According to DD-RSH-CAM, H at an interstitial site in CuPt-ordered In2AsP has a trap level Et − Ev (+/0) of 0.87 eV and a trap depth Ec − Et (+/0) of 0.00 eV. According to r²SCAN, F_i diffusion in GeO2 (rutile, q = -1) (remark: this method missed its lab check) has a ΔEm ([0 0 1] direction) of 0.10 eV. According to r2SCAN with HSE06 band edges, a Si vacancy in wurtz-stannite Ag2CdSiS4 (remark: further charges may be stable) has a zero-phonon energy for hole capture at a centre of charge -2 of 1.25 eV, a dFC (hole capture, initial charge state -2) of 0.29 eV, a mean phonon energy Eph for capture of a hole by the -2 charge state of 17 meV, a Huang–Rhys factor (lower bound) for hole capture in the -2 charge state of 17.3, a ΔEb (classical, nonradiative hole capture, q = -2) of 0.79 eV and a PL peak position for radiative hole capture by the -2 charge state of 0.96 eV. At the r²SCAN level, the (01-12) surface of Rh3ZnIn3 (R-3m) (ending in RhZnIn over Rh2In2) shows an E_vac − EF of 4.20 eV. According to r²SCAN, the (010) Y3Pd3InAl2 surface (Amm2) (top layer half a plane of YPdIn, then Al) has a directionally averaged tensile surface stress of 1.4 N/m. At the HSE level, interstitial H in Lu2Ti4O11 (C2/c) (remark: further charges may be stable) shows a trap level Et − Ev (+/0) of 4.01 eV and a trap depth Ec − Et (+/0) of 0.80 eV. According to r2SCAN+U+rVV10, Mn2Br3F (C2/m) has a shortest Mn–F bond length of 2.11 Å and a shortest Mn–Br bond length of 2.62 Å. According to HSE, F replacing Se in CuGaTeSe (Cc) has a trap level Et − Ev (+/−) of 0.65 eV and a trap depth Ec − Et (+/−) of 0.71 eV.